{"compound": "LaNi₂In₂B", "space_group": "P4/mmm, #123", "method": "DFT-PBEsol", "remark": "without LO-TO splitting", "highest zone-center phonon frequency [cm-1]": 390}
{"compound": "LiH₂I", "space_group": "Pmmn, #59", "method": "HSE06+D3", "remark": "without LO-TO splitting", "highest zone-center phonon frequency [cm-1]": 4355}